Task: estimate the PBE0@PBE result for a sheet of HfZrS2Se2 (in-plane strain: +0.75%, biaxial).
Answer: computed Eg 2.36 eV

Task: estimate the PET-OMat-S (machine-learned potential) result for ordered Sn0.25Ge0.5Si0.25 (No. 8) (ε = +3% along [100], all other strain components zero).
Answer: strain-induced change in total energy 7.808 meV/atom and uniaxial stress (tension positive) 3.179 GPa

Task: estimate the PET-MAD-S 1.6+D3(BJ) (machine-learned potential) result for AuBiF4 (No. 65) (remark: without LO-TO splitting).
Answer: maximum zone-center phonon frequency (no LO-TO splitting) 430 cm^-1

Q: What does WC give for Ga5PAs4 (I-4) (-0.75% biaxial strain in the (001) plane)?
A: The strain-induced change in total energy is 0.956 meV/atom and the mean in-plane stress (negative in compression) is -0.902 GPa.

Task: estimate the LAK result for Hf5C2N3 (No. 166) (-2.4% (0001) biaxial strain).
Answer: electronic density of states near the Fermi level (within about 0.2 eV) 0.222 states/eV per atom

Q: What does GFN1-xTB (tight binding) give for ordered AlP0.875As0.125 (No. 146)?
A: The frequency of the lowest Γ-point optical mode (negative values denote imaginary frequencies) is 84.09 cm^-1.

Task: estimate the r²SCAN result for PtPdTe4 (No. 14) (+2.4% uniaxial strain parallel to [001]).
Answer: a 6.612 Å, lattice parameter b 6.611 Å, c-axis length 6.802 Å, mass per unit volume 9.069 g/cm^3, average distance from each atom to its closest neighbor 2.728 Å and minimum first-shell distance around Te 2.722 Å

Task: estimate the r²SCAN+D3(BJ)-ATM result for Ge2SiN4 (Cc) (-3% uniaxial strain along [010]) (remark: doubtful).
Answer: hole conductivity effective mass (directional harmonic mean) 1.326 m_e